Computed values

Calculations on HfZrO4 (space group Pc) (-1.6% biaxial strain in the (001) plane) with r2SCAN yield a harmonic average of the effective mass of holes over crystal directions of 2.133 m_e, a strain energy per atom of 8.336 meV/atom and a ⟨σ∥⟩ (tension positive) of -7.061 GPa.

Calculations on defect chalcopyrite HgGa2Se4 (space group I-4) (+1% biaxial strain in the (001) plane) with PBEsol yield a harmonic average of the effective mass of holes over crystal directions of 0.217 m_e, a strain energy per atom of 0.514 meV/atom and a ⟨σ∥⟩ (tension positive) of 0.387 GPa.

Calculations on α-Si₃N₄ ((112̄0)-plane biaxial strain: +1%, cell clamped out of plane) with PBEsol yield a harmonic average of the effective mass of holes over crystal directions of 1.411 m_e, a strain energy per atom of 3.544 meV/atom and a ⟨σ∥⟩ (tension positive) of 5.305 GPa.

With LDA, we obtain for HfSiO4 (space group Cmmm) (at 3 GPa) a harmonic average of the effective mass of holes over crystal directions of 1.603 m_e.

Calculations on a sheet of SnGePCl with PBEsol (remark: doubtful) yield a harmonic average of the effective mass of holes over crystal directions of 0.485 m_e.

Calculations on triclinic Si₂As₃PO₁₄ (space group P1) ((001)-plane biaxial strain: +2%, cell clamped out of plane) with PBEsol yield a harmonic average of the effective mass of holes over crystal directions of 2.462 m_e and a ⟨σ∥⟩ (tension positive) of 6.591 GPa.

Calculations on trigonal ordered In₀.₂₅Ga₀.₇₅S (space group P3m1) with LDA yield a harmonic average of the effective mass of holes over crystal directions of 0.307 m_e.

Calculations on LaLuO3 (space group P3m1) with PBEsol (remark: doubtful) yield a harmonic average of the effective mass of holes over crystal directions of 1.074 m_e.

Calculations on BaCaTi2O6 (space group Imm2) with PBE (remark: doubtful) yield a harmonic average of the effective mass of holes over crystal directions of 1.413 m_e.

Calculations on orthorhombic ordered Zr₀.₂₅Ti₀.₇₅O₂ (space group C222) ((100)-plane biaxial strain: +2.4%, cell clamped out of plane) with GFN1-xTB (tight binding) (remark: doubtful) yield a harmonic average of the effective mass of holes over crystal directions of 2.586 m_e.

With PW91, we obtain for tetragonal PbZrO₃ (space group P4mm) ((001) plane strained biaxially by -1%) a harmonic average of the effective mass of holes over crystal directions of 0.562 m_e.

Calculations on inverse spinel MgGa₂O₄ (space group Imma) (uniaxial strain ∥ [001]: +0.75%) with PBEsol (remark: doubtful: the differences between the cells may be largely numerical noise or rounding) yield a harmonic average of the effective mass of holes over crystal directions of 0.854 m_e.

Calculations on monoclinic SnGe₂STe₂ (space group Cm) (+2% [010] uniaxial strain, lateral dimensions fixed) with PBE yield a harmonic average of the effective mass of holes over crystal directions of 0.180 m_e, a strain energy per atom of 2.564 meV/atom and a stress along the uniaxial loading direction (positive for tension) of 1.452 GPa.

With vdW-DF-C09, we obtain for rutile-type MgF₂ (uniaxial strain ∥ [110]: +0.8%) a harmonic average of the effective mass of holes over crystal directions of 3.040 m_e, a strain energy per atom of 0.435 meV/atom and a stress along the uniaxial loading direction (positive for tension) of 1.542 GPa.

With mBJ, we obtain for tetragonal RbLaSn₂O₆ (space group I4̄2m) (remark: doubtful) a harmonic average of the effective mass of holes over crystal directions of 1.873 m_e.

With r2SCAN+SOC, we obtain for double perovskite LiSr₂ReO₆ (space group Fm3̄m) (+3% [111] uniaxial strain, lateral dimensions fixed) a harmonic average of the effective mass of holes over crystal directions of 1.775 m_e, a strain energy per atom of 6.435 meV/atom and a stress along the uniaxial loading direction (positive for tension) of 5.475 GPa.